Compound & Symmetry & System & Functional & Remark & Result & experimental value \\
\hline
tetragonal MgRb$_{2}$Cl$_{2}$Br$_{2}$ & I4/mmm, #139 & - & SCAN & - & theoretical largest E$_{g}$ near the Fermi energy 5.064 eV; theoretical energy separation between the highest filled and lowest empty states 5.064 eV & - \\
rhombohedral Cu$_{3}$YSe$_{3}$ & R-3, #148 & nickel substitutional on copper (Ni$_{Cu}$), site fraction 1/12 & DFT-HSE06 & doubtful: a hybrid seldom loses a moment, so this one has probably kept a false state from its start & theoretical largest E$_{g}$ near the Fermi energy 1.493 eV; theoretical energy separation between the highest filled and lowest empty states 0.000 eV; net spin magnetization integrated over the cell 0.000 μ_B; largest local spin magnetic moment μ$_{spin}$ 0.000 μ_B & undoped Cu3YSe3 (trigonal, P-3): band gap 0.88 eV (thermal gap from conductivity) \\